Simulation summary

formula  space group  case  functional  result
HgMgP4SiSn  I-4  -  r2SCANh  computed VBM–CBM gap 2.1 eV
MgSc2S3  P-3m1  -  DFT-r2SCAN  Allen-Dynes logarithmic average frequency ωln calculated with the r2SCAN functional 18.1 meV; λL (clean limit, r2SCAN) 77 nm; coherence length ξ of the defect-free superconductor calculated with the r2SCAN functional 138 nm; Fermi-surface variation of the superconducting energy gap Δ calculated with r2SCAN 99 %; twice the first moment of the Eliashberg function α²F(ω) in r2SCAN 268 meV²
CuO4Ra2Sc  P4/mmm  -  HSE06, on the structure from r2SCAN  ion-clamped dielectric constant from the HSE06 hybrid functional 4.17
CaN4Ti3  R-3m  -  DFT-r2SCAN  net magnetization 0.0 μB per atom
SrRu4Sb12  Im-3  -  DFT-r2SCAN  net magnetization 0.0 μB per atom
Li3N4Ni4Sr3 (101)  Immm  without spin polarization  DFT (LDA)  workfunction 2.8 eV
Al2GeN4Zn  I-42m  -  r2SCAN with the gap of HSE06, with independent particles  thin-film extinction coefficient (k) at λ = 365 nm 0.00; film n at 365 nm 2.27
HgGa4P4Se  R3m  -  DD-r2SCANH with spin-orbit coupling  excess of the smallest direct bandgap over the fundamental bandgap at the DD-r2SCANH level 0.00 eV